According to GGA-PBE, Ag3Ba2Ge5 (space group P-4m2) has a volume of 23.7 Å³ per atom.
At the r²SCAN, for the best-conducting or the mean polarisation level, SrCaCu2O4 (space group P4/mmm) shows a photon energy at which transitions between bands give an ε2 of 1 for the best-conducting or the mean polarisation of 1.84 eV and an energy of the lowest plasmon for the best-conducting or the mean polarisation of 2.22 eV.